First-principles data

Calculations on tetragonal Ca$_4$BiAs (I4mm) with r²SCAN+rVV10 (remark: doubtful: it includes the strain energy of another functional's geometry) yield an E$_f$ of -0.99 eV per atom.